DFT results

When Nb1 Pt1 Zn1 (P63/mmc) is calculated with r2SCAN, the niobium 4d density of states at the Fermi energy per eV per niobium atom is 0.84, the platinum 5d density of states at the Fermi energy per eV per platinum atom is 0.16 and the zinc 3d density of states at the Fermi energy per eV per zinc atom is 0.013.
When Ca2Nb3Ge4 (P21/c) is calculated with r2SCAN, the calcium 3d density of states at the Fermi energy per eV per calcium atom is 0.36, the niobium 4d density of states at the Fermi energy per eV per niobium atom is 1.11, the germanium 4s density of states at the Fermi energy per eV per germanium atom is 0.015 and the germanium 4p density of states at the Fermi energy per eV per germanium atom is 0.17.